DFT results

Within PBEsol on r²SCAN+rVV10 geometries, an unsupported (100) thin film of brookite-phase TiO₂ with 6 cation layers (nitrogen incorporated at both surfaces, 1 × (2 N replacing 3 O) per side in each 28 Å² surface cell, axes of the 9.2 × 5.4 × 5.1 Å cell) (remark: not checked against measurements) is found to have a surface formation energy (mean of both faces, relative to the crystal and free NH3 and H2O at 0 K) of 3.43 J m⁻², a ΔE_rxn for the bare film reacting with NH₃ to release H₂O, per 3 O exchanged for 2 N (negative = exothermic) of 4.215 eV and a magnitude of the vacuum potential step across the slab of 0.00 eV.
Within PBEsol on r²SCAN+rVV10 geometries, a free-standing α-Al₂O₃(01-12) thin film (corundum, R-3c, 6 cation layers) (bare slab, Miller indices for a 4.8 × 4.8 × 13.0 Å cell) (remark: not checked against measurements) is found to have a surface formation energy (mean of both faces) of 1.84 J m⁻², an energy relative to the bulk α (corundum, R-3c) phase of 464.9 meV per cation and a magnitude of the vacuum potential step across the slab of 0.01 eV.
Within LDA on r²SCAN+rVV10 geometries, a slab model of the tetragonal HfO₂ (101) surface (P42/nmc, free-standing, 6 cation layers) (hkl in the 3.6 × 3.6 × 5.2 Å cell setting, 2 H₂O/45 Å² adsorbed on each face) (remark: the same calculation in r2SCAN+rVV10 missed its lab check) is found to have a surface formation energy (mean of both faces, relative to the crystal and free H2O at 0 K) of 0.14 J m⁻² and an adsorption energy per H₂O relative to the bare film (negative if favorable) of -1.865 eV.
an unsupported (111) nanosheet comprising 5 cationic layers of m-Hf₀.₅Zr₀.₅O₂ (P21/c) (Hf and Zr on alternate atomic planes, top and bottom surfaces each with 2 × (2 F in place of one O) per 49 Å² cell) was studied in LDA on r²SCAN+rVV10 geometries (remark: not checked against measurements), where its surface formation energy (mean of both faces, relative to the crystal and free HF and H2O at 0 K) equals 0.12 J m⁻², its energy measured from bulk monoclinic (P21/c) and reservoirs of free HF and H₂O at 0 K equals 37.6 meV per cation, its E_sub per substitution of 2 F for one O on the pristine slab, using HF and producing H₂O (negative when energetically favoured) equals -2.225 eV and its magnitude of the vacuum potential step across the slab equals 0.04 eV.